With r2SCAN meta-GGA, we obtain for orthorhombic MoVAlO$_7$ [Pnma] an ion-clamped dielectric constant of 3.42, a frequency of the softest optical mode at the Brillouin-zone center of 42 1/cm and a wavenumber of the highest vibrational mode at the Brillouin zone center with TO–LO splitting of 1093 1/cm.
With HSE06 hybrid DFT, we obtain for cubic silicon dicarbodiimide (Si(CN$_2$)$_2$) [Pn$\bar{3}$m] a theoretical E$_g$ (direct) of 5.57 eV.
Calculations on monoclinic Ni$_{32}$B$_{23}$S [Pm] (spin-restricted) with r2SCAN meta-GGA yield a density ρ of 7.67 g/cm3, an E$_{coh}$ per atom of 5.52 eV/atom and a N(E$_F$) of 0.408 per eV per atom.
With r2SCAN meta-GGA, we obtain for orthorhombic AuCa [Cmcm] a ΔE$_f$ of -0.85 eV/atom.